DFT results

Crystal, System, Theory, Remark, Result
gas-phase dissociative electron attachment e⁻ + i-C4H10 → iBu + H⁻, parent molecule: isobutane, r2SCAN-D4//ωB97X-D3(BJ), not checked against measurements, "Eth (thermochemical, 0 K) 3.41 eV"
methylated amorphous SiO2 with 2.8 × 10¹⁴ Si-CH3/cm² and 1.4 × 10¹⁴ OH/cm² (SiOCH model), "bis(ethylcyclopentadienyl)ruthenium adsorbed on a full inhibitor layer of methanesulfonic acid (bound by MeSO3H + OH* → CH3SO3* + H2O; 0.7 per nm²), cell footprint 1.45 nm²", optB88-vdW//r2SCAN+rVV10, not checked against measurements; one patch of a glass that a learned potential made; the slab may have a lower form, energy change on adsorption of the intact molecule (negative if bound) -0.87 eV
an N vacancy near the interface of pseudomorphic Al0.25Ga0.75N on GaN(0001), "6.0 Å into the Al0.25Ga0.75N from interface 1, the Ga face, (0001), of GaN against Al0.25Ga0.75N, at a site bonded to 1 Al + 3 Ga, Fermi level at the VBM of GaN, against N2 molecules", HSE06 hybrid DFT, one site in one model; not checked against measurements, ΔHf (q = +3) 0.10 eV; ΔHf (q = +2) 0.84 eV; ΔHf (q = +1) 1.35 eV; ΔHf (q = 0) 4.61 eV; ΔHf (q = -1) 8.03 eV
"SF6 on AlN(0001), top Al atoms three-quarters NH2-terminated and one-quarter NH3-terminated", associative (non-dissociative) adsorption at 1.00 nm⁻², r2SCAN+rVV10, the slab has an unscreened polarization field, shortest nonbonded distance from F of the adsorbed species to H of the substrate surface 2.69 angstrom; largest change in S-F bond length on adsorption 0.004 angstrom
Hf substituting for Al at the 180° domain wall on (10-10) in wurtzite AlN, "IDB* boundary (zigzag), defect carrying charge +1, sheet density of one defect per 185 Å², wall translated with a flat profile", LDA on r2SCAN+rVV10 geometries, not checked against measurements, clean-wall barrier for an equal wall area 5.791 eV
H-covered Ge(001)-2×1, "reaction SiH2Cl2(g) + H* → SiH2Cl* + HCl(g) (exchange with a surface group; the two bonds swap partners) at a surface Ge atom, 2.56 nm² cell", RPBE//r2SCAN+rVV10, not checked against measurements, Ea (relative to the adsorbed state) 1.83 eV; apparent activation energy (TS relative to the separated reactants) 2.10 eV; reverse barrier from the adsorbed products 1.14 eV; overall kinetic barrier for reaction and desorption (largest cumulative climb between any state and a later one) 2.10 eV
perovskite BaSnO3, "(111) film at 0% biaxial strain, space group R-3c, pseudocubic axes a ≤ b ≤ c, single domain at 0 K and fixed strain", DFT (PBEsol), "not checked against measurements; its symmetry isn't settled; the gap is narrow, which makes responses unsure", large-signal out-of-plane permittivity over ±1 MV/cm 22.2; out-of-plane induced polarization at 1 MV/cm 1.88 μC cm⁻²; capacitive energy density at 1 MV/cm (E ⊥ film plane) 0.94 J/cm³
neutral Ar atom interacting with a neutral Sr atom in vacuum, "lowest-energy state found, classical scattering from the repulsive branch, Ar incident on Sr at rest, as a function of laboratory energy", scalar-relativistic r2SCAN, not checked against measurements, nuclear contribution to the stopping cross section at 146 eV 282 eV Å²; nuclear contribution to the stopping cross section at 437 eV 480 eV Å²; nuclear contribution to the stopping cross section at 1456 eV 757 eV Å²; nuclear contribution to the stopping cross section at 4368 eV 1090 eV Å²
1L-NbOI2 (NbOI2-type), "εxx = εyy = +2%, geometry optimized from a polar structure", r2SCAN meta-GGA, not checked against measurements, lattice constant along the metal-oxygen chain axis 3.994 Å; lattice constant along the halogen-bridged axis 7.701 Å; thickness between the outermost atomic planes 4.54 angstrom; metal dimerization (long minus short metal-metal distance across the halogen bridges) 1.299 Å; in-plane component of the 2D polarization 181 pC/m; effective charge per metal atom averaged over the polar displacement 8.6 e
aqueous [NiI(H2O)5]⁺, "octahedral, triplet", ωB97M-V/SMD//B3LYP-D4 with no outer waters, -, E_HOMO -8.747 eV; E_LUMO (possibly a diffuse state) 0.424 eV; continuum solvation energy -361.4 kJ mol⁻¹; dipole moment relative to the centre of mass 15.97 D
free-standing (001) slab of antipolar orthorhombic (Pbca) Hf0.5Zr0.5O2 with 8 cation layers, "pristine surface, alternating planes of hafnium and zirconium, indexed using lattice parameters 10.0, 5.2 and 5.1 Å", r2SCAN+rVV10, not checked against measurements, mean metal–ligand bond distance ⟨d⟩ in metal layer 1 numbered from the surface and averaged over the two faces 2.058 angstrom; mean metal–ligand bond distance ⟨d⟩ in metal layer 2 numbered from the surface and averaged over the two faces 2.140 angstrom; mean metal–ligand bond distance ⟨d⟩ in metal layer 3 numbered from the surface and averaged over the two faces 2.142 angstrom; mean metal–ligand bond distance ⟨d⟩ in metal layer 4 numbered from the surface and averaged over the two faces 2.142 angstrom
gaseous YCl2Br⁻, "doublet, anion of: bromodichloroyttrium", ωB97X-D3(BJ), -, Y partial atomic charge (Hirshfeld) 0.18 e; charge on each chlorine atom by Hirshfeld partitioning -0.40 e; Br partial atomic charge (Hirshfeld) -0.39 e; Hirshfeld ρs(Y) 0.93; Hirshfeld spin population ρ_spin of each Cl 0.02; Hirshfeld ρs(Br) 0.03